Calculated properties

Within HSE06 (partly with r²SCAN force constants) + T-matrix and Boltzmann transport, a vacancy on O's site in monoclinic ZrO2 in P21/c (threefold O site, neutral, 1e20 defects/cm³, axes a < b < c) (remark: the same calculation in r2SCAN missed its lab check; the change in the bonds probably reaches beyond the atoms calculated; the host's anharmonic force constants fit less well than usual; a lower structure may have been missed; this charge state may not be the stable one) is found to have a lattice thermal conductivity along the a axis at 300 K of 9.81 W/m-K, a b-axis lattice thermal conductivity κ$_{lat}$ at 300 K of 10.4 W/m-K and a lattice contribution to the thermal conductivity normal to both the a and b axes at 300 K of 8.54 W/m-K.